Simulation summary

Formula & Symmetry & Case & Method & Result \\
\hline
monoclinic Pd$_5$Zn$_6$ & #12 & Ag-for-Pd substitution (site 3 of 3), 1/15 substitution & r2SCAN meta-GGA & electronic density of states near the Fermi level (within about 0.4 eV) 0.300 states/eV per atom \\
EuTa2O6 & P4/mmm & neutral O vacancy (6-fold site), 36-atom cell & DFT (PBEsol) & electronic density of states near the Fermi level (within about 0.4 eV) 0.843 states/eV per atom; spin polarization around the Fermi energy 77.77 %; total spin magnetic moment of the cell 26.57 Bohr magnetons; max. atomic spin moment m$_s$ 6.631 Bohr magnetons \\
D022 VPt$_3$ & - & Fe-for-vanadium substitution, 1/9 substitution & r2SCAN meta-GGA & electronic density of states near the Fermi level (within about 0.4 eV) 0.879 states/eV per atom; spin polarization around the Fermi energy 32.02 %; total spin magnetic moment of the cell 11.97 Bohr magnetons; max. atomic spin moment m$_s$ 3.550 Bohr magnetons \\
monoclinic Ti$_3$Nb$_2$CN$_4$ & #12 & - & r2SCAN meta-GGA & electronic density of states near the Fermi level (within about 0.4 eV) 0.392 states/eV per atom \\
BaPt2As2 & I4/mmm & - & HSE12 & electronic density of states near the Fermi level (within about 0.4 eV) 0.281 states/eV per atom \\
rhombohedral Ba$_6$IrPtAu$_2$ & #146 & neutral interstitial Pt, 30-atom host supercell & r2SCAN+D3(BJ)-ATM+SOC & electronic density of states near the Fermi level (within about 0.4 eV) 0.596 states/eV per atom \\
tetragonal Sc$_3$AuIn$_2$ & #123 & - & optB88-vdW & electronic density of states near the Fermi level (within about 0.4 eV) 0.908 states/eV per atom \\
trigonal Ba$_2$LaFe$_3$O$_9$ & #164 & neutral Ba vacancy, 45-atom host supercell & EV93 & electronic density of states near the Fermi level (within about 0.4 eV) 0.271 states/eV per atom; spin polarization around the Fermi energy -19.43 %; total spin magnetic moment of the cell 33.67 Bohr magnetons; max. atomic spin moment m$_s$ 3.228 Bohr magnetons \\
Zr2Sb & I4/mmm & - & r2SCAN meta-GGA & electronic density of states near the Fermi level (within about 0.4 eV) 0.642 states/eV per atom \\
SrCa3Zn8 & P3m1 & neutral H interstitial, 36-atom cell & DFT (PBEsol) & electronic density of states near the Fermi level (within about 0.4 eV) 0.450 states/eV per atom \\
ScCu2Si & Cmcm & Sb substituting for Si, 1 in 8 & DFT (PBEsol) & electronic density of states near the Fermi level (within about 0.4 eV) 0.397 states/eV per atom \\
monoclinic ScIBr & #11 & - & r2SCAN+D3(BJ)-ATM & electronic density of states near the Fermi level (within about 0.4 eV) 0.723 states/eV per atom \\